* monoclinic HfO$_2$ in P2$_1$/c, monoclinic, Sc$_{Hf}$–Si$_{Hf}$ pair, charge -2, spin 1/2, about C1 symmetry, nucleus: O with 3 Hf at 2.06 to 2.15 Å, 2.78 Å from the atom with the most spin: DFT-HSE06 isotropic ¹⁷O HFCC -28.5 MHz, ¹⁷O anisotropic HFCC A$_{aniso}$ (A∥ = A$_{iso}$ + 2A_aniso) -2.76 MHz, nuclear quadrupole coupling constant of ¹⁷O -0.76 MHz, η 0.63, net unpaired spin inside the atomic Voronoi polyhedron 0.035 electrons, N$_s$↑ − N$_s$↓ in the atom's PAW sphere 0.003 electrons
* cubic Y2O3 in Ia-3, Si on Y's site next to a vacancy of Y, charge -1, spin 1/2, on the Y site with 6 O at a mean 2.28 Å and the Y site with 6 O at a mean 2.28 Å, about C1 symmetry, nucleus: O with 1 Si at 1.68 Å and 3 Y at 2.53 to 2.87 Å, 2.72 Å from the atom with the most spin: PBEsol on HSE06 geometries (remark: this charge is never the stable one) isotropic ¹⁷O HFCC -9.41 MHz, ¹⁷O anisotropic HFCC A$_{aniso}$ (A∥ = A$_{iso}$ + 2A_aniso) -16.4 MHz, nuclear quadrupole coupling constant of ¹⁷O -3.33 MHz, net unpaired spin inside the atomic Voronoi polyhedron 0.103 electrons
* anatase (TiO$_2$), Co$_{Ti}$ center, charge -2, spin 3/2, about C2 symmetry, nucleus: O with 2 Ti at 1.83 to 1.91 Å and 1 Co at 2.03 Å, 2.03 Å from the atom with the most spin, mean of 2 alike: r2SCAN on HSE06 geometries (remark: in a test radical the isotropic part was over 25% off the all-electron value) isotropic ¹⁷O HFCC -16.7 MHz, ¹⁷O anisotropic HFCC A$_{aniso}$ (A∥ = A$_{iso}$ + 2A_aniso) -2.00 MHz
* beta-Ga$_2$O$_3$, N$_{O}$–Zn$_{Ga}$ pair, charge +3, spin 1/2, on the Ga site with 4 O at a mean 1.84 Å and the O site with 3 Ga at a mean 1.91 Å, about Cs symmetry, nucleus: O with 1 N at 1.36 Å and 2 Ga at 1.97 to 2.25 Å, 1.36 Å from the atom with the most spin, mean of 2 alike: DD-PBE0 on HSE06 geometries isotropic ¹⁷O HFCC -13.8 MHz, ¹⁷O anisotropic HFCC A$_{aniso}$ (A∥ = A$_{iso}$ + 2A_aniso) -22.3 MHz, nuclear quadrupole coupling constant of ¹⁷O -11.7 MHz, net unpaired spin inside the atomic Voronoi polyhedron 0.115 electrons